Calculated properties

With r2SCAN+U, we obtain for MnCaO₂ (R3̄m) an E_hull of 23 meV per atom and a density of 4.30 g/cm3.
Calculations on Np₂CdRb₂Se₆ (C2/m) with r2SCAN+rVV10 yield an E_hull of 51 meV per atom, a cohesive energy of 4.05 eV per atom, a density of 5.72 g/cm3 and a formation energy with SOC of -1.405 eV per atom.